HSEsol run on Rh2ZnGe in No. 123 finished: calculated energy gap = 0.00 eV
HSE run on (100)-oriented Sr2Pd2Ag surface in No. 127, film 11.1 angstroms in thickness finished: calculated energy gap = 0.00 eV
r²SCAN+rVV10 run on ZnNiGaO4 in No. 74 finished: D(E) averaged from about 0.4 eV below to about 0.4 eV above EF = 0.174 states/eV per atom, spin polarisation of the electronic states near the Fermi level = 99.88 %, maximum atom-resolved spin moment = 0.913 μ_B
MACE-MPA-0 (machine-learned potential) run on germania in No. 33 finished: formation energy per atom = -1.80 eV atom⁻¹; vs observed: GeO2 (phase not stated): formation enthalpy -131.7 kcal/mol (298 K)
HSE run on Sr5Se4Te in I4/m, (001) surface, 9.4 Å film finished: electron affinity (EA) = 1.94 eV
HSE run on AgBrCl, neutral Cl monovacancy (V_Cl) in a sheet, cell size N_atoms = 36 (remark: doubtful: the run may have ended in a false, metastable or unconverged electronic or spin state) finished: WF = 6.72 eV
HSE run on Mg2Pb3S5 in No. 12, substitutional Na impurity at the Mg site (Na_Mg), sublattice concentration 1/6 finished: calculated largest eigenvalue gap in the neighborhood of the Fermi level = 0.876 eV, calculated energy separation between the highest filled and lowest empty states = 0.000 eV
MEAM (force field) run on NiAl5 in P-3m1, (11-20) surface, 4.2 Å film finished: surface formation energy = 0.98 J/m²
HSE run on MgCdZnSe3 in P3m1, P substituting for Se (next to 1 Cd and 3 Mg), 1 in 12 finished: calculated largest eigenvalue gap in the neighborhood of the Fermi level = 1.761 eV, calculated energy separation between the highest filled and lowest empty states = 0.000 eV, maximum atom-resolved spin moment = 0.253 μ_B
HSE run on Mg2RhSn in No. 194, substitutional Au impurity at the Rh site (Au_Rh), sublattice concentration 1/8 finished: D(E) averaged from about 0.4 eV below to about 0.4 eV above EF = 0.242 states/eV per atom
r²SCAN run on (100)-oriented Mn2CoAl2B2 surface in No. 65, film 5.7 angstroms in thickness finished: magnetic moment per atom = 0.84 Bohr magnetons per atom
OFR2 run on RuRh2Al3 in No. 123, neutral Rh on the Ru site (Rh_Ru), cell size N_atoms = 24 finished: D(E) averaged from about 0.4 eV below to about 0.4 eV above EF = 0.238 states/eV per atom
r²SCAN+SOC run on Nb2Pd9Sb in No. 123, neutral Sb on the Pd site (Sb_Pd) (site 1 of 4), pure-element reservoirs, 24-atom supercell (remark: doubtful: it includes the strain energy of another functional's geometry) finished: E_f = 2.09 eV
PET-OMat-S (machine-learned potential) run on MnCo3PtNi3 in Pmm2, Ga substituting for Pt, 1 in 4 finished: substitutional energy = -0.45 eV
SevenNet-0 (machine-learned potential) run on (010)-oriented LaCoAl surface in No. 12, film 4.4 angstroms in thickness finished: surface formation energy = 1.07 J/m²
HSE run on (110)-oriented MoRu3Al2 surface in No. 123, film 6.3 angstroms in thickness (remark: doubtful: it includes the strain energy of another functional's geometry) finished: surface formation energy = 2.68 J/m²
GAM run on chalcopyrite copper aluminum ditelluride, substitutional Rh impurity at the Al site (Rh_Al), sublattice concentration 1/8 (remark: doubtful) finished: substitutional energy = 0.40 eV
SOGGA run on Sr5SnS6 in No. 12 finished: mean atomic volume = 26.1 A^3/atom
GGA-PBEsol run on (101)-oriented Sc4TiIr5 surface in No. 123, film 12.2 angstroms in thickness finished: D(E) averaged from about 0.2 eV below to about 0.2 eV above EF = 0.568 states/eV per atom
r²SCAN run on Zr2TiIr2In3 in No. 38, substitutional Ta impurity at the Zr site (Ta_Zr), sublattice concentration 1/6 finished: D(E) averaged from about 0.4 eV below to about 0.4 eV above EF = 0.422 states/eV per atom
HSE run on ScBiS3 in No. 11 finished: formation energy per atom = -1.25 eV atom⁻¹
r²SCAN+D3(BJ)-ATM run on (110)-oriented Y3ScAl4 surface in No. 123, film 7.4 angstroms in thickness finished: WF = 3.72 eV
LDA run on ordered Mg0.25Cd0.75Te in No. 25, substitutional Hg impurity at the Cd site (Hg_Cd) (site 1 of 2), sublattice concentration 1/12 finished: calculated largest eigenvalue gap in the neighborhood of the Fermi level = 0.694 eV, calculated energy separation between the highest filled and lowest empty states = 0.694 eV
GGA-PBEsol run on (110)-oriented Y2ZnAl surface in No. 123, film 10.0 angstroms in thickness finished: D(E) averaged from about 0.2 eV below to about 0.2 eV above EF = 0.943 states/eV per atom